First-principles data

| crystal | symmetry | theory | result |
|---|---|---|---|
| Cs4PbO4 | P21/c | r2SCAN+rVV10 | field gradient Vzz (Pb) -6.90 ×10²¹ V/m²; field gradient's asymmetry (Pb) 1 |
| As<sub>2</sub>Ni<sub>4</sub>Zr | P4<sub>2</sub>/mnm, #136 | DFT (r2SCAN) | field gradient Vzz (Zr) -2.78 ×10²¹ V/m²; field gradient's asymmetry (Zr) 0.14; quadrupole coupling size (Zr) 11.8 MHz; highest NQR line (Zr) 3.54 MHz; field gradient Vzz (Ni) -1.73 ×10²¹ V/m²; field gradient's asymmetry (Ni) 0.87 |
| Ge<sub>3</sub>Ir<sub>6</sub>SiSr | P-6m2, #187 | DFT (r2SCAN) | field gradient Vzz (Sr) -3.21 ×10²¹ V/m²; field gradient's asymmetry (Sr) 0.00; quadrupole coupling size (Sr) 23.7 MHz; highest NQR line (Sr) 3.95 MHz; field gradient Vzz (Ge) 6.87 ×10²¹ V/m²; field gradient's asymmetry (Ge) 0.74 |
| NNaSn | P6<sub>3</sub>mc, #186 | r2SCAN+rVV10 | field gradient Vzz (Na) -0.26 ×10²¹ V/m²; field gradient's asymmetry (Na) 0.00; quadrupole coupling size (Na) 0.649 MHz; highest NQR line (Na) 0.324 MHz; field gradient Vzz (Sn) -21.7 ×10²¹ V/m²; field gradient's asymmetry (Sn) 0.00 |
| LaAgAuAl2 | I-4m2 | DFT (r2SCAN) | field gradient Vzz (Al) 0.41 ×10²¹ V/m²; field gradient's asymmetry (Al) 0.99; quadrupole coupling size (Al) 1.44 MHz; highest NQR line (Al) 0.381 MHz |
| In2Ta3Cl9 | C2/m | r2SCAN+rVV10 | field gradient Vzz (In) 4.17 ×10²¹ V/m²; field gradient's asymmetry (In) 0.65; quadrupole coupling size (In) 77.8 MHz; highest NQR line (In) 12.5 MHz |
| InO<sub>4</sub>Rb<sub>2</sub>Tl | P2/m, #10 | DFT (r2SCAN) | field gradient Vzz (Tl) 14.2 ×10²¹ V/m²; field gradient's asymmetry (Tl) 0.21; field gradient Vzz (In) 6.14 ×10²¹ V/m²; field gradient's asymmetry (In) 0.10; quadrupole coupling size (In) 115 MHz; highest NQR line (In) 19.1 MHz |
| Ba2PtAu6Zn | C2/m | DFT (r2SCAN) | field gradient Vzz (Ba) 5.26 ×10²¹ V/m²; field gradient's asymmetry (Ba) 0.14; quadrupole coupling size (Ba) 30.0 MHz; highest NQR line (Ba) 15.1 MHz; field gradient Vzz (Zn) -7.30 ×10²¹ V/m²; field gradient's asymmetry (Zn) 0.20 |
| Br<sub>6</sub>CsLiZn<sub>2</sub> | C2/c, #15 | r2SCAN+rVV10 | field gradient Vzz (Cs) 2.68 ×10²¹ V/m²; field gradient's asymmetry (Cs) 0.21; quadrupole coupling size (Cs) 0.223 MHz; highest NQR line (Cs) 0.048 MHz; field gradient Vzz (Li) -0.13 ×10²¹ V/m²; field gradient's asymmetry (Li) 0.51 |
| GeI<sub>3</sub>Rb | P2<sub>1</sub>2<sub>1</sub>2<sub>1</sub>, #19 | r2SCAN+rVV10 | field gradient Vzz (Rb) 1.76 ×10²¹ V/m²; field gradient's asymmetry (Rb) 0.70; quadrupole coupling size (Rb) 5.67 MHz; highest NQR line (Rb) 3.06 MHz; field gradient Vzz (Ge) -2.12 ×10²¹ V/m²; field gradient's asymmetry (Ge) 0.38 |
| IrTe<sub>2</sub>Y<sub>6</sub> | P-62m, #189 | r2SCAN+rVV10 | field gradient Vzz (Te) -8.04 ×10²¹ V/m²; field gradient's asymmetry (Te) 0.00 |
| Ca<sub>2</sub>Ga<sub>6</sub>Rh | C2/m, #12 | DFT (r2SCAN) | field gradient Vzz (Ca) 0.81 ×10²¹ V/m²; field gradient's asymmetry (Ca) 0.40; quadrupole coupling size (Ca) 0.794 MHz; highest NQR line (Ca) 0.167 MHz; field gradient Vzz (Rh) 2.69 ×10²¹ V/m²; field gradient's asymmetry (Rh) 0.05 |
| CaCu<sub>2</sub> | P6/mmm, #191 | DFT (r2SCAN) | field gradient Vzz (Ca) -1.28 ×10²¹ V/m²; field gradient's asymmetry (Ca) 0.00; quadrupole coupling size (Ca) 1.26 MHz; highest NQR line (Ca) 0.271 MHz; field gradient Vzz (Cu) 3.83 ×10²¹ V/m²; field gradient's asymmetry (Cu) 0.00 |
| AlNiRh<sub>2</sub> | P4/mmm, #123 | DFT (r2SCAN) | field gradient Vzz (Rh) 0.51 ×10²¹ V/m²; field gradient's asymmetry (Rh) 0.32; field gradient Vzz (Ni) 2.58 ×10²¹ V/m²; field gradient's asymmetry (Ni) 0.00; quadrupole coupling size (Ni) 10.1 MHz; highest NQR line (Ni) 5.06 MHz |
| Y3RuZn2 | P4/mmm | DFT (r2SCAN) | field gradient Vzz (Ru) 3.00 ×10²¹ V/m²; field gradient's asymmetry (Ru) 0.00; quadrupole coupling size (Ru) 33.4 MHz; highest NQR line (Ru) 10.0 MHz; field gradient Vzz (Zn) 0.00 ×10²¹ V/m² |
| RuTiV<sub>2</sub> | Immm, #71 | DFT (r2SCAN) | field gradient Vzz (Ti) -1.46 ×10²¹ V/m²; field gradient's asymmetry (Ti) 0.95; quadrupole coupling size (Ti) 8.70 MHz; highest NQR line (Ti) 1.68 MHz; field gradient Vzz (V) -1.14 ×10²¹ V/m²; field gradient's asymmetry (V) 0.81 |